Computed values

- 3C-SiC [F-43m], P on Si's site next to a vacancy of C, 3C polytype, charge +2, C3v symmetry: PBEsol at r2SCAN's lattice average distance between the defect P atom and 3 neighboring C atoms 1.825 Å